Simulation summary

Compound	Space group	Case	Functional	Remark	Result
Si dangling bond back-bonded to two Si and one O near the HfSiO4/Si(001) interface	-	0.6 Å into the Si from interface 2, the lower (001) face of Si against HfSiO4, total charge 0, reaction: Si• + H2O → Si-OH + H	r2SCAN+rVV10 + transition-state theory with a kT/h prefactor	one path at one site in one model; the bonds that change differ from those named; the released atom ends up bonded, not free; the products have a lower arrangement; not checked against measurements	log10 k_r (s⁻¹, ZPE-corrected, T = 125 °C) 5.0; log10 k_r (s⁻¹, ZPE-corrected, T = 400 °C) 8.5
amorphous In-Zn oxide (In:Zn = 1:1)	-	O atom (bonded to 4 In; 3.24 Å from the defect) at interstitial H (charge +1; as a hydroxyl; nearest metals Zn at 2.5 Å, Zn at 2.5 Å, In at 2.8 Å, In at 2.9 Å and In at 3.1 Å)	LAK on r2SCAN geometries	such values missed their lab check; a learned potential made the glass	¹⁷O C_Q -1.56 MHz
a-InGaZnO4 (low density, 5.53 g/cc)	-	In atom (neighbours O at 2.05, 2.07, 2.08, 2.15 and 2.44 Å; nearest metal Zn at 3.00 Å; 4.94 Å from the defect) at an O vacancy (charge +1; the missing O was bonded to 1 In, 1 Ga and 1 Zn; nearest metals Ga at 1.7 Å, Zn at 1.9 Å, In at 2.3 Å, Ga at 2.8 Å and Ga at 3.3 Å)	LAK on r2SCAN geometries	not checked against measurements; a learned potential made the glass; the isotropic part lacks core polarization; this form is never the stable one in HSE06	isotropic part of the ¹¹⁵In hyperfine tensor 73.2 MHz; weakest principal hyperfine coupling to the indium-115 nucleus 68.2 MHz; intermediate-magnitude principal value of the ¹¹⁵In hyperfine tensor 68.7 MHz; ¹¹⁵In HFCC (largest-magnitude principal component) 82.7 MHz
Ti(HN(CH3)2)(N(CH3)2)(NH2)Cp adsorbed on N/Ti-terminated TiN(100)	-	-	rev-vdW-DF2	-	Bader net charge Q_ads -0.23 e; adsorption-induced work function shift Δφ for a surface area of 1.34 nm² per adsorbate -0.36 eV; maximum harmonic vibrational wavenumber of the adsorbate 3422 cm-1
TiSi2 (titanium disilicide)	Fddd	nickel on the silicon site, lattice parameters ordered a < b < c	RPBE	not checked against measurements	defect formation energy relative to the lowest-energy Ni site at the Ti-rich limit where a native defect becomes spontaneous 0.00 eV; defect formation energy relative to the lowest-energy Ni site at the Si-rich limit where a native defect becomes spontaneous 3.33 eV; ΔE_f relative to the most stable Ni site (midpoint chemical potentials) 0.81 eV
HCl* dissociation to Cl* and H* on the Rh(111) surface	-	-	rev-vdW-DF2	this method missed its lab check; no saddle was found on the path	forward barrier on the proposed reaction coordinate, measured from the adsorbed reactant 0.00 eV; apparent activation energy along the proposed path, relative to the reactant in the gas phase -0.32 eV
the transition state of the gas-phase oxidative addition MoCp2 + SiH2Cl2 → Mo(SiH2Cl)Cp2Cl	-	singlet path	ωB97X-D3(BJ)	spin-contaminated	magnitude of ν_imag 145 cm-1; Σq_Hirshfeld (atoms of reactant 1) 0.00 e; magnitude of the net spin population on the first reactant's atoms 0.06
Ca and Ti co-doped wurtzite AlN (8.33% and 8.33% of cation sites, respectively)	-	single-domain (0001) epitaxial film, -3% biaxial strain, alloy modeled by one Al40Ca4Ti4N48 SQS	r2SCAN+rVV10	this method missed its lab check	piezoelectric modulus d33,f of a laterally clamped film along the surface normal 2.80 pm/V
reaction Ta(NH3)Cp(CO)2* → TaCp(CO)2* + NH3* on N-terminated ε-TaN(10-11)	-	-	r2SCAN+rVV10//rev-vdW-DF2	the same calculation in rev-vdW-DF2 missed its lab check; a bond is so stretched that an adsorbate may be little more than its pieces; a pose with a barely broken bond is lower; the barrier may be far too high, as the path may not begin at the reactant's lowest pose; only an estimate, as no saddle converged	activation barrier relative to the adsorbed reactant 0.31 eV
polar orthorhombic (Pca21) Hf0.25Zr0.75O2 with Y on 12.5% of the cation sites and compensating vacancies on 3.12% of the O sites	-	stress-free, one quasi-random Zr21Hf7Y4O62 cell	r2SCAN+rVV10	a more distorted form of the stress-free polar phase is lower	direction-averaged clamped-strain static permittivity 25.2; static dielectric constant along the long a axis at fixed strain 21.6; low-frequency dielectric constant along [010], clamped cell 24.3; ε_c at fixed strain (static, polar axis) 29.9
amorphous SiO2 surface with an OH density of 4.1 nm⁻²	-	reaction Ru(acac)2(CO)2 → Ru(acac)2(CO)* + CO (Ru(acac)2(CO)2 = bis(acetylacetonato)dicarbonylruthenium) at a full inhibitor layer of acetic acid (bound by AcOH + OH* → C2H3O2* + H2O; 3.4 per nm²), less one molecule per cell,, 1.45 nm² surface unit cell	HSE06-D3(BJ)//r2SCAN+rVV10	not checked against measurements; one patch of a glass that a learned potential made; the slab has a lower form	transition-state energy relative to the separated reactants 0.95 eV; E_TS − E_IS, with the adsorbed state as initial state (IS) 2.02 eV; ΔE_TS = E_TS(with inhibitor) − E_TS(without inhibitor), best site on each surface 0.42 eV; ΔE_r for forming the adsorbed products from the non-interacting reactants 0.46 eV; net reaction energy with reactants and products at infinite separation 0.72 eV
gaseous InCl3(NMe3)⁺	-	doublet, in loosely held pieces, cation of: trichloro(trimethylamine)indium	ωB97X-D3(BJ)	-	shortest In–Cl distance 2.251 Å; d(In–N) 4.620 Å
gas-phase reaction Ca(dmamp)2 → Ca(dmamp) + dmamp	-	dmamp: 1-dimethylamino-2-methyl-2-propoxo	a collision-limit estimate on ωB97M(2)//PBE0-D3(BJ)	not checked against measurements	upper-bound log10 k(p→∞) at 200 °C, with k in s⁻¹ -29.5; upper-bound log10 k(p→∞) at 300 °C, with k in s⁻¹ -20.7; upper-bound log10 k(p→∞) at 400 °C, with k in s⁻¹ -14.5
polar orthorhombic (Pca21) ZrO2 with N on 3.12% of the anion sites and compensating vacancies on 1.56% of the O sites	-	stress-free, Zr32O61N2 cell	HSE06	not checked against measurements	calculated bandgap energy (counting any defect levels) 4.71 eV
gaseous bis(dimethylamino)silane (SiH2(NMe2)2)	-	N atom (bonded to 2 C and Si; one of 2 alike), isolated molecule	r2SCAN on r2SCAN+rVV10 geometries	-	ground-state QTAIM charge of N -1.56 e; QTAIM charge of N in the presence of the core hole, including the hole's charge -1.33 e
In-Ga-Zn oxide (amorphous, 10:1:1 metal atomic ratio)	-	In atom (bonded to 6 O; 2.89 Å from the defect) at interstitial H (charge +1; as a hydroxyl; nearest metals In at 2.5 Å, In at 2.6 Å, In at 2.6 Å, In at 2.9 Å and In at 3.1 Å)	LAK on r2SCAN geometries	such values missed their lab check, which had only other elements; a learned potential made the glass	¹¹⁵In C_Q 312 MHz
In-Ga-Zn oxide (amorphous, 3:2:1 metal atomic ratio)	-	In atom (bonded to 4 O; to 5 O without the defect; 2.61 Å from the defect) at an O vacancy holding one H (charge +1; as H on metal; the missing O was bonded to 2 In and 1 Zn; nearest metals In at 1.9 Å, Zn at 2.3 Å, In at 2.6 Å, Ga at 2.9 Å and Ga at 3.3 Å)	r2SCAN	not checked against measurements; a learned potential made the glass; includes a lasting rearrangement of the glass; without the cell's charged background, about 0.2 eV higher per unit of positive charge; with the core hole its sign may differ	In 1s binding energy shift in the initial-state approximation, relative to the In mean in the pristine film 0.24 eV; initial-state indium 1s core-electron binding energy minus that of the same atom without the defect 0.64 eV
substitutional Mn at a lattice site 4.0 Å below the stepped Mo(321) surface	-	-	RPBE on rescaled rev-vdW-DF2 geometries	the same calculation in rev-vdW-DF2 missed its lab check on pure metals; its moment differs between functionals, so its structure may too	formation energy of substitutional Mn with respect to an isolated Mn atom and elemental solid Mo -2.79 eV
formation of the SiFBr2⁺/H⁻ ion pair in electron collisions with free SiHFBr2 molecules	-	-	ωB97M-V//ωB97X-D3(BJ)	not checked against measurements	thermochemical threshold E_th(0 K) 10.98 eV
bilayer of a-Al2O3 on top of a-InGaZnO4	-	Ga atom (bonded to 5 O at 1.86 to 2.02 Å; 0.9 Å into the amorphous InGaZnO4 from the interface) in a stack	r2SCAN ΔSCF on HSE06 geometries	atoms' shifts narrowly missed their lab check; one small model of the interface	Ga 2p CLS vs. mean BE inside a-InGaZnO4 -0.21 eV
monolayer of GeSe isostructural with SnS	-	structural relaxation initialized in a polar state	r2SCAN	not checked against measurements	armchair lattice constant 4.753 Å; lattice constant along the zigzag direction 3.753 Å; distance between the top and bottom atomic planes 2.61 Å; off-center displacement of the metal ions along the armchair axis 0.648 Å; 2D in-plane polarisation 513 pC/m; effective charge from the dipole moment per metal atom divided by its polar displacement 4.4 e
gaseous Bi(NMe2)2⁺	-	singlet, cation of: bis(dimethylamido)bismuth	ωB97X-D3(BJ)	-	distance from central Bi to ligand N 2.031 Å; N-Bi-N bond angle 102 °
Zn and Si co-doped wurtzite GaN (16.7% and 16.7% of cation sites, respectively)	-	(0001)-oriented film at +2% biaxial strain, single Ga32Zn8Si8N48 special quasirandom structure	PBEsol	not checked against measurements	cell length a 3.216 Å; c-axis lattice parameter 5.085 Å
the gas-phase dissociative ionization e⁻ + SiF2(OMe) → SiF2⁺ + OCH3 + 2 e⁻	-	-	r2SCAN-D4//ωB97X-D3(BJ)	not checked against measurements	thermochemical threshold E_th(0 K) 13.42 eV